When CoI adsorbed on Co/Si-terminated CoSi(100) is calculated with RPBE//rev-vdW-DF2 (remark: the same calculation in rev-vdW-DF2 missed its lab check), the formation energy referenced to solid Co and gas-phase HI and H2 is -0.92 eV.
When HfCl4 adsorbed on a full inhibitor layer of ethanol (bound by EtOH + OH* → C2H5O* + H2O; 5.9 per nm²) on a-HfO2 (6.7 OH/nm²) (in-plane cell area 1.19 nm²) is calculated with transition-state theory on ωB97M-V//r2SCAN+rVV10 (remark: not checked against measurements; one patch of a glass that a learned potential made; with estimated vibrations), the molecular desorption activation energy from the local Arrhenius slope at 250 °C is 0.52 eV, the log10(k_des/s⁻¹) for molecular desorption at 150 °C is 10.2, the log10(k_des/s⁻¹) for molecular desorption at 250 °C is 11.4 and the log10(k_des/s⁻¹) for molecular desorption at 350 °C is 12.2.
We ran r²SCAN on layered hexagonal (held flat) Al0.67Sc0.33N with Y on 8.33% of the cation sites (clamped to the wurtzite phase's (0001) plane at +3% biaxial strain, one quasi-random Al28Sc16Y4N48 cell) (remark: the same calculation in HSE06 missed its lab check) and found that its computed E_gap (counting any defect levels) is 1.53 eV.
When Y_C in cubic diamond (C) (defect charge -1, conc. 1E20 cm-3, temp. 300 K, relaxation-time approx., w/o free-carrier scattering) is calculated with HSE06 (partly with r2SCAN force constants) + T-matrix and Boltzmann transport (remark: the same calculation in r2SCAN missed its lab check on dopants that give free carriers; from a small supercell, whose images affect the defect strongly), the phonon frequency at 50% cumulative lattice thermal conductivity is 11 THz and the phonon MFP at 50% thermal conductivity accumulation is 150 nm.
When one Ne atom in a-Al2O3 is calculated with r2SCAN on r2SCAN+rVV10 geometries (remark: not checked against measurements; a learned potential made the glass), the insertion energy at the most favorable site (from the gas phase, negative when bound, median across 5 cells) is 0.29 eV.
When the reaction cyclo[C(C(CH3)2)CH(O)CHC(CH2)CHCH]* + O* → cyclo[C(C(CH2)(CH3))CH(O)CHC(CH2)CHCH]* + OH* on Ru(0001) is calculated with rev-vdW-DF2 (remark: this method missed its lab check), the Ea relative to separately adsorbed reactants is 1.01 eV.
When the gas-phase protolysis RuF5 + N2H4 → Ru(NH2NH)F4 + HF is calculated with ωB97M-V//ωB97X-D3(BJ) (remark: this method missed its lab check on activation energies), the enthalpy change from separated reactants to the quartet-path TS at 298 K is -119.3 kJ mol⁻¹.
When Au_i in beta-Si3N4 (charge -2, spin 1/2, about Cs symmetry, nucleus: Au with 4 Si at 2.54 to 2.68 Å and 7 N at 2.65 to 2.88 Å, part of the defect, 2.68 Å from the atom with the most spin) is calculated with HSE06 (remark: transition-metal guests' couplings missed their lab check; this charge is never the stable one), the principal component of the ¹⁹⁷Au HFC tensor with the smallest absolute value is 273 MHz, the intermediate-magnitude principal value of the ¹⁹⁷Au hyperfine tensor is 275 MHz, the principal component of the ¹⁹⁷Au HFC tensor with the largest absolute value is 281 MHz and the core-polarization part of the isotropic ¹⁹⁷Au hyperfine coupling is -3.23 MHz.
When the Ir(CH2CHCH2)(CO)3* → Ir(CH2CCH2)(CO)3* + H* step on the Si-terminated IrSi(011) slab (axes b < a < c) is calculated with RPBE//rev-vdW-DF2, the activation energy (Ea) relative to the adsorbed reactant state is 1.48 eV and the Ea,app (from the gas-phase reactant) is 0.46 eV.
When a vacancy of Si in HfSiO4 (space group I41/amd) (charge -1, spin 1/2, about C1 symmetry, nucleus: O with 2 Hf at 1.95 to 1.96 Å, 2.49 Å from the atom with the most spin) is calculated with r2SCAN on HSE06 geometries, the net unpaired spin inside the atomic Voronoi polyhedron is 0.042 electrons.
We ran r²SCAN on the Σ59 (7-13)[11-2] symmetric tilt grain boundary in rock-salt TaC (remark: not checked against measurements) and found that its specific grain boundary energy is 2.352 J m-2 and its excess volume per unit area is 0.49 Å.
When the reaction N-AlMe(OiPr)* + N → N-AlMe(OCMe2)* + NH (hydrogen abstraction by a radical; following N-H* + AlMe2(OiPr) → N-AlMe(OiPr)* + CH4; the grafted Al is bonded to one N and one NH2 of the surface) on AlN(10-10) with NH2 and H coadsorbed on all surface Al and N sites, respectively (one per site) (A_cell = 0.93 nm²) is calculated with RPBE//r2SCAN+rVV10 (remark: not checked against measurements), the barrier height ΔE‡ referenced to the adsorbed reactant state is 0.29 eV, the relative energy of the TS (separated reactants = 0) is 0.31 eV, the transition-state energy relative to the adsorbed products is 0.21 eV and the overall kinetic barrier (largest E_later − E_earlier over all pairs of states, counting desorption) is 0.31 eV.
When B in place of one Si atom 0.5 Å below the Si-terminated tetragonal MoSi2(112) surface is calculated with rev-vdW-DF2, the height h of B above the top atoms of the bare surface is -0.71 Å, the B displacement from the ideal lattice site is 0.41 Å, the closest boron–silicon contact distance is 2.13 Å, the closest boron–molybdenum contact distance is 2.35 Å, the partial charge on B from Bader analysis is -0.99 e and the maximum host-atom displacement is 1.02 Å.
We ran PBEsol on rescaled r2SCAN geometries on B_i in Al1 Ru1 (space group Pm-3m, #221) (B at the most stable site, with 2 Al and 4 Ru neighbors, relative to α-rhombohedral boron) (remark: not checked against measurements) and found that its solution energy without ZPE correction is 0.92 eV.
When an F atom (bonded to Mo; F-Mo 1.87 Å) of intact adsorbed MoF6 on clean Rh(111) surface (adsorbed at a surface density of 1.01 × 10¹⁴ per cm²) is calculated with r2SCAN+rVV10, the z coordinate relative to the highest non-hydrogen atom of the slab without adsorbate is 4.0 Å.
When a Zn atom (bonded to 5 O at 1.99 to 2.37 Å) in In-Ga-Zn oxide (amorphous, 4:2:3 metal atomic ratio) (defect-free, melt-quenched sample 2) is calculated with r2SCAN with semicore states (remark: such values missed their lab check; a learned potential made the glass), the ⁶⁷Zn quadrupolar coupling constant C_Q is -13.4 MHz.
When adsorbed SiHOCH(CH2N(CH3)2)(CH3) on the Ni/Si-terminated (111) surface of NiSi is calculated with optB88-vdW//rev-vdW-DF2 (remark: the same calculation in rev-vdW-DF2 missed its lab check; the surface itself rearranges), the ΔEf (references: CH4(g), NH3(g), H2O(g), SiH4(g), H2(g)) is 2.36 eV.
When a surface Zr atom (bonded to 6 O, and to I of the adsorbate; 1.8 Å below the adsorbate-free surface's top heavy atom; one of 2 alike) beside reacted SiH2I2 (split into SiH2 (on O and Zr), I (on Zr) and I (with no bond to the surface)) on surface-hydroxylated m-ZrO2(-111) (4.5 OH_br/nm²) (adsorbed at a surface density of 0.75 × 10¹⁴ per cm²) is calculated with r2SCAN on r2SCAN+rVV10 geometries (remark: other products may be lower), the net Bader charge of the zirconium atom in the ground state is 2.60 e and the Zr Bader charge (core-hole state, incl. hole charge) is 2.60 e.
When the elementary step Ir(C2H4)2* + * → Ir(C2H4)* + C2H4* on Ir(111) is calculated with harmonic transition-state theory on r2SCAN+rVV10//rev-vdW-DF2 (remark: the same calculation in rev-vdW-DF2 missed its lab check on barriers), the 200 °C forward rate constant, log10(k/s⁻¹) is 9.7, the 300 °C forward rate constant, log10(k/s⁻¹) is 10.2, the 400 °C forward rate constant, log10(k/s⁻¹) is 10.5 and the log10 of the site-normalized backward rate constant in s⁻¹ at unit coverages, 300 °C is 8.4.
When hydrogen interstitial in a-Ga2O3 (Ga–H configuration (1.54 Å), 2.32 Å between H and the closest O, charge state q = -1) is calculated with r²SCAN (remark: a learned potential made the glass; this method's wavenumbers just missed their lab check), the maximum harmonic vibrational wavenumber of H is 2037 cm⁻¹ and the QB(H) is -0.36 e.
When acid hydrolysis of the Si–O bond in the low-k organosilicate cluster model Si(CH3)2F-OSiH3 by aqueous H3O⁺ (extra explicit waters: 3, etchant: 1 M, mechanism: associative) is calculated with r2SCAN-D4/SMD//B3LYP-D4 (remark: this method missed its lab check; probably too high, as the hydronium must stay beside the bond), the Gibbs free energy of association of the separated reactants into the reactant complex at 25 °C is 31.5 kJ mol⁻¹, the ΔG_TS1 vs. isolated reactants (Si–O bond making plus 2 H transfers, T = 25 °C) is 95.4 kJ mol⁻¹ and the Gibbs free energy of the product complex relative to the separated reactants at 25 °C is 48.6 kJ mol⁻¹.
When InP (F-43m) with Be on 3.12% of the In sites (6.1×10²⁰ cm⁻³) (periodic array of neutral dopants, at the undoped r2SCAN+rVV10 lattice, no spin-orbit coupling) is calculated with HSE06 on r2SCAN geometries (remark: not checked against measurements), the penetration of the Fermi level into the valence band is 0.178 eV and the depth of EF below the CB edge is 1.561 eV.
We ran ωB97M-V//ωB97X-D3(BJ) on the gas-phase silylation Ru(EtCp)(dmpd) + SiH4 → Ru(SiH3)(dmpd) + EtCpH (EtCpH: 1-ethylcyclopentadiene, dmpd: 2,4-dimethylpentadienyl) and found that its ratio of the Eckart tunneling-corrected to the uncorrected rate constant for the highest TS at 100 °C is 1, its ratio of the Eckart tunneling-corrected to the uncorrected rate constant for the highest TS at 200 °C is 1, its ratio of the Eckart tunneling-corrected to the uncorrected rate constant for the highest TS at 300 °C is 1 and its ratio of the Eckart tunneling-corrected to the uncorrected rate constant for the highest TS at 400 °C is 1.
When an O atom (neighbours In at 2.07 Å (which has 3 O), In at 2.09 Å (4 O), In at 2.20 Å (6 O); 2.14 Å from the defect) at an O vacancy (charge +1; the missing O was bonded to 2 In and 2 Zn; nearest metals In at 1.8 Å, Zn at 2.3 Å, Zn at 2.6 Å, In at 2.6 Å and Zn at 3.3 Å) in a-InZnO (In:Zn = 2:1) is calculated with HSE06 on r2SCAN geometries (remark: a learned potential made the glass; it may ionize in a larger cell; this form is never the stable one in HSE06), the Ns↑ − Ns↓ in the atom's PAW sphere is 0.009 electrons and the p-projected spin density integrated over the atomic PAW sphere is 0.082 electrons.
When the breakup of the free negative ion SiHBr2I⁻ into SiBr2I and H⁻ fragments is calculated with ωB97M-V//ωB97X-D3(BJ) (remark: not checked against measurements), the fragmentation energy at 0 K is 4.08 eV.
When 4L-MoS2 in the AbA/CaC/BcB/CbC configuration (bottom-up stacking notation, uppercase anions) is calculated with r2SCAN+rVV10 (remark: not checked against measurements), the V_2 − V_1 (mean electrostatic potential at each layer's atoms, layers numbered from the bottom) is 62.7 mV, the areal density of electrons transferred upward from layer 1 to layer 2 is -1.79 ×10¹² cm⁻², the V_3 − V_2 (mean electrostatic potential at each layer's atoms, layers numbered from the bottom) is 55.2 mV, the areal density of electrons transferred upward from layer 2 to layer 3 is -1.76 ×10¹² cm⁻², the V_4 − V_3 (mean electrostatic potential at each layer's atoms, layers numbered from the bottom) is -7.5 mV and the areal density of electrons transferred upward from layer 3 to layer 4 is 0.10 ×10¹² cm⁻².
We ran ωB97M-V/SMD//B3LYP-D4 on the intermediate in the aqueous oxidation of the Si-H bond of Si(SiH3)2(OH)-H (a cluster model of silicon) by H2O2 (3 further explicit waters, etchant at 1 mol/L, multistep oxidation; at this point: adduct) and found that its Wiberg bond index of the Si–H bond to the leaving group is 0.92, its IAO net charge q(Si) of the central atom is 0.63 e and its leaving-hydrogen IAO charge is -0.14 e.
When the reaction [C2H3O2]* + Ru(tmm)(CO)3 → [C2H3O2]Ru(tmm)(CO)2* + CO (Ru(tmm)(CO)3 = tricarbonyl(trimethylenemethane)ruthenium) at a full inhibitor layer of acetic acid (bound by AcOH → C2H3O2* + H*; 3.2 per nm²), less one molecule per cell, on bare C54-TiSi2(001) slab (in-plane cell area 1.57 nm²) is calculated with optB88-vdW//r2SCAN+rVV10 (remark: not checked against measurements; the slab has a lower form), the ΔE_rxn (separated reactants → adsorbed products) is 0.32 eV and the ΔE, separated reactants → separated products is 0.26 eV.
We ran r2SCAN+rVV10 on fluorine atom replacing sulfur in a free-standing 1T-PtS2 monolayer (remark: not checked against measurements) and found that its neutral formation energy from F2 gas and α-S is -0.80 eV.
When Mo migration by the vacancy mechanism in W2C (space group P-31m) (on W's site, paired with a vacancy of W, rich limits set by the pure elements or spontaneous vacancies, ignoring other compounds) is calculated with optB86b-vdW on r2SCAN geometries (remark: the same calculation in r2SCAN missed its lab check; diffusion in real samples may be far faster), the activation energy for diffusion including vacancy formation in the tungsten-rich limit is 4.38 eV and the activation energy for diffusion including vacancy formation in the carbon-rich limit is 4.30 eV.
When the gas-phase dissociative electron attachment e⁻ + Si(OMe)3(OAc) → Si(OMe)2(OAc)⁻ (rearranged) + OCH3 is calculated with ωB97M-V//ωB97X-D3(BJ) (remark: not checked against measurements), the 0 K thermochemical threshold energy is 3.33 eV.
When migration of the vanadium vacancy in N1 V1 (space group P-6m2, #187) (native-atom diffusion, not impurity diffusion) is calculated with r²SCAN (remark: not checked against measurements; activation energies built on it missed their lab check), the migration energy for three-dimensional diffusion is 2.55 eV.